Computed values

HSE06 ΔSCF on r2SCAN+rVV10 geometries gives a surface In atom (bonded to 5 O; 1.5 Å below the adsorbate-free surface's top heavy atom) beside the adsorbed product of the step O-InMe2* + H2O → O-InMe(OH)* + CH4 (earlier: InMe3 binds at O-H and loses Me as CH4) on hydroxylated (111) surface of bixbyite-type In<sub>2</sub>O<sub>3</sub> with a bridging OH coverage of 3.4 nm⁻² (θ = 0.56 nm⁻²) (remark: its lab check passed, but had no case like this; its calibration, in a metal, may not carry over; the product may have lower forms) a BE(In 3d5/2) relative to E<sub>vac</sub> of the surface prior to adsorption (single-line experimental calibration) of 448.81 eV.